MnCo2Sn [Fm-3m], Ga substituting for Sn, 1 in 8 by PBEsol => N(E) within ~0.4 eV of EF 0.480 states/eV per atom, spin polarisation of the electronic states near the Fermi level 49.15 %, net spin magnetization integrated over the cell 39.2 μB, max. atomic spin moment ms 3.190 μB
HfP4Zr3 [P3m1], neutral P vacancy (VP) (site 4 of 4), supercell size: 32 atoms by HSE06 => N(E) within ~0.4 eV of EF 0.320 states/eV per atom
MgCdSSe [Pmc21] by HSE06 => lattice constant a 4.203 angstrom, unit-cell parameter b 7.236 angstrom, lattice parameter c 6.783 angstrom
GaSnTe [R-3m] by rVV10 => N(E) within ~0.2 eV of EF 0.157 states/eV per atom, polycrystalline shear modulus in the Voigt-Reuss-Hill approximation 12.36 GPa, VRH Young's modulus 32.28 GPa, elastic stiffness c11 48.50 GPa, elastic stiffness c12 20.88 GPa, elastic stiffness c13 17.11 GPa
Sc5Rh6Ga [Immm], (001) surface, 6.7 Å film by r2SCAN => surface energy σ 1.84 J/m^2
Se3Ti2(0 1 0) surface [P21/m], 5.3 Å thick film by r2SCAN+D3(BJ) => ionization energy 4.91 eV
Mo2S3Se3Ti [Cm] by LDA => N(E) within ~0.4 eV of EF 0.388 states/eV per atom
AgAlLiSe4Sr [C2] by r2SCAN (remark: doubtful: it includes the strain energy of another functional's geometry) => alloy formation enthalpy from the I222 parent compounds SrAg2AlSe4 and SrLi2AlSe4 -21.27 meV/atom